Computed values

## W(NtBu)2(NMe2)2 adsorbed on hydroxylated wurtzite ZnO(0001), with 5.6 bridging OH per nm², molecular adsorption, coverage 0.69 nm⁻²
HSE06-D3//r2SCAN+rVV10 results
remark: not checked against measurements; the slab has an unscreened polarization field; a bond of the surface opens
adsorption energy, defined as E(adsorbate/surface) − E(surface) − E(free adsorbate): -2.63 eV

## trisilylamine adsorbed on chlorinated rutile TiO2(110), with 2.6 terminal Cl and 2.6 bridging Cl per nm², molecular adsorption, coverage 0.87 nm⁻²
HSE06-D3//r2SCAN+rVV10 results
remark: not checked against measurements; depends on the slab's thickness; at best metastable, as a reacted form is lower in r2SCAN+rVV10
adsorption energy, defined as E(adsorbate/surface) − E(surface) − E(free adsorbate): -1.26 eV

## Ni(tmeda)Cl2 adsorbed on Al-terminated NiAl(100), tmeda: tetramethylethylenediamine
RPBE//rev-vdW-DF2 results
remark: the same calculation in rev-vdW-DF2 missed its lab check; may be bound too weakly, as this method favours another spin; some starts fell apart, so it may be short-lived
energy of adsorption (negative = exothermic): -3.30 eV
E_f [Ni(s)/CH₄(g)/NH₃(g)/HCl(g)/H₂(g) references]: 3.54 eV

## CF₄ on clean Pt(111), molecular adsorption, coverage 0.94 nm⁻²
vdW-DF2 results
remark: the same calculation in r2SCAN+rVV10 missed its lab check
adsorption energy, defined as E(adsorbate/surface) − E(surface) − E(free adsorbate): -0.19 eV

## Mo(PF3)6 adsorbed on Mo(110) precovered with 6.8 NH per nm², 1.75 nm² cell
optB88-vdW//rev-vdW-DF2 results
remark: the same calculation in rev-vdW-DF2 missed its lab check on clean surfaces
energy of adsorption (negative = exothermic): -0.75 eV
shift in adsorption energy vs. the clean surface (positive if weaker): -0.10 eV

## CoCp2 adsorbed on Co/Si-terminated CoSi(100) precovered with 2.6 N(CH3)2 per nm², 1.56 nm² cell
r2SCAN+rVV10//rev-vdW-DF2 results
remark: the same calculation in rev-vdW-DF2 missed its lab check on clean surfaces; the energy of spin polarization is rev-vdW-DF2's; the slab's lower magnetic state isn't used
energy of adsorption (negative = exothermic): -0.96 eV
shift in adsorption energy vs. the clean surface (positive if weaker): 0.37 eV

## NiCp(NO) adsorbed on Si-terminated NiSi2(111) precovered with 15.6 Si per nm², 1.15 nm² cell
RPBE//rev-vdW-DF2 results
remark: the same calculation in rev-vdW-DF2 missed its lab check on clean surfaces; the surface itself rearranges
energy of adsorption (negative = exothermic): -0.05 eV
shift in adsorption energy vs. the clean surface (positive if weaker): 0.14 eV

## SiH3CH3 adsorbed on Si-terminated CoSi2(111) precovered with 3.4 acac per nm², 1.49 nm² cell, acac: acetylacetonate
r2SCAN+rVV10//rev-vdW-DF2 results
remark: the same calculation in rev-vdW-DF2 missed its lab check on clean surfaces; the surface itself rearranges; the layer has a lower arrangement that the search missed
energy of adsorption (negative = exothermic): -0.97 eV

## RuCp2 adsorbed on Al-terminated RuAl(100) precovered with 16.1 H per nm², surface cell area 1.61 nm²
r2SCAN+rVV10//rev-vdW-DF2 results
remark: the same calculation in rev-vdW-DF2 missed its lab check on clean surfaces
energy of adsorption (negative = exothermic): -1.65 eV

## PF₃ adsorbed on Si-terminated MnP-type RhSi(011) (axes b < a < c) precovered with 15.2 Si per nm², surface cell area 1.58 nm²
optB88-vdW//rev-vdW-DF2 results
remark: the same calculation in rev-vdW-DF2 missed its lab check on clean surfaces
energy of adsorption (negative = exothermic): -0.40 eV

## AlH2(MeCp) adsorbed on Al-terminated D023-ZrAl3(110)
RPBE//rev-vdW-DF2 results
remark: the same calculation in rev-vdW-DF2 missed its lab check
energy of adsorption (negative = exothermic): -1.55 eV
formation energy referenced to solid Al and gas-phase CH₄ and H₂: 6.30 eV

## N₂O adsorbed on Ir(111) already carrying 7.8 CO adsorbates per square nanometre, surface cell area 1.03 nm²
RPBE//rev-vdW-DF2 results
remark: the same calculation in rev-vdW-DF2 missed its lab check on clean surfaces; the layer rearranges into a higher form than its reference, and a lower one may exist
energy of adsorption (negative = exothermic): 1.12 eV
shift in adsorption energy vs. the clean surface (positive if weaker): 0.86 eV

## Ru(dmbd)(CO)3 adsorbed on Ru(10-15) precovered with 11.8 H per nm², 1.69 nm² cell, dmbd: 2,3-dimethylbutadiene
rev-vdW-DF2 results
remark: this method missed its lab check on clean surfaces; an adsorbed state may be short-lived; it may split as it lands
energy of adsorption (negative = exothermic): -2.81 eV
shift in adsorption energy vs. the clean surface (positive if weaker): 2.04 eV

## Ni(CO)4 adsorbed on Ni/Si-terminated NiSi(111) precovered with 6.9 CO per nm², 1.16 nm² cell
RPBE//rev-vdW-DF2 results
remark: the same calculation in rev-vdW-DF2 missed its lab check on clean surfaces; the surface itself rearranges
energy of adsorption (negative = exothermic): 0.40 eV

## ZrCp(NMe2)3 adsorbed on a free monolayer of WSe2, molecular adsorption, coverage 0.66 nm⁻²
r2SCAN+rVV10 results
remark: not checked against measurements
adsorption energy, defined as E(adsorbate/surface) − E(surface) − E(free adsorbate): -0.76 eV

## C2H4 adsorbed on Al-terminated Ni2Al3(10-11)
optB88-vdW//rev-vdW-DF2 results
remark: the same calculation in rev-vdW-DF2 missed its lab check
energy of adsorption (negative = exothermic): -1.71 eV
E_form using CH₄ gas and H₂ gas as references: 0.61 eV

## octafluorocyclobutane adsorbed on bare InP(110), molecular adsorption, coverage 0.68 nm⁻²
RPBE-D3//r2SCAN+rVV10 results
remark: the same calculation in r2SCAN+rVV10 missed its lab check
adsorption energy, defined as E(adsorbate/surface) − E(surface) − E(free adsorbate): -0.19 eV

## TiI4 adsorbed on Si-terminated C54-TiSi2(111) precovered with 17.6 H per nm², 1.36 nm² cell
r2SCAN+rVV10//rev-vdW-DF2 results
remark: the same calculation in rev-vdW-DF2 missed its lab check on clean surfaces; the surface itself rearranges; it may split as it lands; the layer has a lower arrangement that the search missed; the search may have missed a lower arrangement of the layer; may include a further rebuilding of the surface
energy of adsorption (negative = exothermic): -0.63 eV

## SiF₄ on pristine cubic (bixbyite) Y₂O₃(111), molecular adsorption, coverage 0.52 nm⁻²
r2SCAN+rVV10 results
remark: not checked against measurements; at best metastable, as a reacted form is lower in r2SCAN+rVV10
adsorption energy, defined as E(adsorbate/surface) − E(surface) − E(free adsorbate): -2.46 eV

## SiH2(NEt2)2 adsorbed on Si0.5Ge0.5(100), with OH on each dimer's Si and H on its Ge, on alternate sides of the row, coverage 0.41 per nm², intact
HSE06-D3//r2SCAN+rVV10 results
remark: not checked against measurements; one random arrangement of the alloy
adsorption energy, defined as E(adsorbate/surface) − E(surface) − E(free adsorbate): -0.92 eV

## HfCp(NMe2)3 adsorbed on bare TiN(111), ending in Ti, molecular adsorption, coverage 0.68 nm⁻²
vdW-DF2 results
remark: the same calculation in r2SCAN+rVV10 missed its lab check; partly dissociated, with a bond stretched by over 18%; may include a change of the slab's magnetic state; at best metastable, as a reacted form is lower in r2SCAN+rVV10
adsorption energy, defined as E(adsorbate/surface) − E(surface) − E(free adsorbate): -2.97 eV

## SiH2Cl2 adsorbed on Si-terminated IrSi(011) (axes b < a < c) precovered with 7.6 Si per nm², 1.57 nm² cell
RPBE//rev-vdW-DF2 results
remark: the same calculation in rev-vdW-DF2 missed its lab check on clean surfaces
energy of adsorption (negative = exothermic): 0.24 eV

## AlI₃ on θ-CuAl₂(001), Al-terminated, precovered with acac at 2.2 nm⁻², 1.83 nm² cell, acac: acetylacetonate
RPBE//rev-vdW-DF2 results
remark: the same calculation in rev-vdW-DF2 missed its lab check on clean surfaces; the layer rearranges into a higher form than its reference, and a lower one may exist; the layer has a lower arrangement that the search missed
energy of adsorption (negative = exothermic): 0.80 eV

## Ru(EtCp)2 adsorbed on hydroxylated β-Ga2O3(010), with 5.8 terminal OH and 5.8 bridging OH per nm², molecular adsorption, coverage 0.73 nm⁻²
r2SCAN+rVV10 results
remark: not checked against measurements
adsorption energy, defined as E(adsorbate/surface) − E(surface) − E(free adsorbate): -1.08 eV

## pyridine adsorbed on fluorinated hexagonal La2O3(0001), with 15.0 F per nm², molecular adsorption, coverage 0.83 nm⁻²
rev-vdW-DF2//r2SCAN+rVV10 results
remark: not checked against measurements; one of several forms of this termination; the surface is metastable, as it has a lower form
adsorption energy, defined as E(adsorbate/surface) − E(surface) − E(free adsorbate): -0.95 eV

## CH3NCH2 adsorbed on Si-terminated Mo3Si(110) precovered with 8.9 C per nm², 1.35 nm² cell
rev-vdW-DF2 results
remark: this method missed its lab check on clean surfaces; the surface itself rearranges; may include a further rebuilding of the surface
energy of adsorption (negative = exothermic): -1.46 eV
shift in adsorption energy vs. the clean surface (positive if weaker): 0.22 eV

## CH3 adsorbed on Ni-terminated δ-Ni2Si(100) (axes b < a < c) precovered with 2.9 PF3 per nm², 1.05 nm² cell
optB88-vdW//rev-vdW-DF2 results
remark: the same calculation in rev-vdW-DF2 missed its lab check on clean surfaces
energy of adsorption (negative = exothermic): -2.23 eV
shift in adsorption energy vs. the clean surface (positive if weaker): -0.12 eV

## EtOH adsorbed on fluorinated α-Al2O3(0001), with 5.1 terminal F and 5.1 bridging F per nm², molecular adsorption, coverage 0.73 nm⁻²
r2SCAN+rVV10 results
remark: not checked against measurements; a bond of the surface opens
adsorption energy, defined as E(adsorbate/surface) − E(surface) − E(free adsorbate): -1.72 eV

## EtOH adsorbed on GaAs(110), with one OH on each top Ga and one H on each top As, molecular adsorption, coverage 0.74 nm⁻²
ωB97M-V//r2SCAN+rVV10 results
remark: not checked against measurements; the surface is metastable, as it has a lower form
adsorption energy, defined as E(adsorbate/surface) − E(surface) − E(free adsorbate): -0.78 eV

## Cl2 adsorbed on bare monoclinic HfO2(001), coverage 0.95 per nm², intact
HSE06-D3//r2SCAN+rVV10 results
remark: not checked against measurements; partly dissociated, with a bond stretched by over 18%; the surface is metastable, as it has a lower form; at best metastable, as a reacted form is lower in r2SCAN+rVV10; a bond of the surface opens
adsorption energy, defined as E(adsorbate/surface) − E(surface) − E(free adsorbate): -0.77 eV

## SiHCl3 adsorbed on Si-terminated NbSi2(10-12) precovered with 16.9 Nb per nm², 1.53 nm² cell
optB88-vdW//rev-vdW-DF2 results
remark: the same calculation in rev-vdW-DF2 missed its lab check on clean surfaces; the surface itself rearranges; the layer rearranges into a lower form than its reference; an adsorbed state may be short-lived; it may split as it lands; the layer is metastable
energy of adsorption (negative = exothermic): -1.00 eV

## NH2 adsorbed on β-Si3N4(10-10) with 4.5 NH2 and 4.5 NH per nm², molecular adsorption, coverage 0.76 nm⁻²
r2SCAN+rVV10 results
remark: not checked against measurements
adsorption energy, defined as E(adsorbate/surface) − E(surface) − E(free adsorbate): -0.38 eV